Computed values

[PBE+D3] β-quartz silica: total energy with respect to the P3221 structure = 16.04 meV/atom
[PBEsol] hexagonal tin dioxide in P6₂22: total energy with respect to the P3221 structure = 87.86 meV/atom
[r2SCAN+D3(BJ)] orthorhombic selenium in Pbam (remark: doubtful: it includes the strain energy of another functional's geometry): total energy with respect to the P3221 structure = 181.3 meV/atom
[PBE] rhombohedral sulfur in R3̄m (remark: doubtful: it includes the strain energy of another functional's geometry): total energy with respect to the P3221 structure = 483.1 meV/atom
[PBEsol] alpha-PbO2-type germanium dioxide (remark: doubtful: it includes the strain energy of another functional's geometry): total energy with respect to the P3221 structure = -110.5 meV/atom